Pt$_2$MoW (Pmm2); MACE-MPA-0 (machine-learned potential); lowest optical phonon at the zone centre (negative if imaginary): 81.27 cm⁻¹
ZnCu$_3$Mg$_2$ (R$\bar{3}$m); LDA (remark: doubtful: it includes the strain energy of another functional's geometry); formation energy: -0.16 eV per atom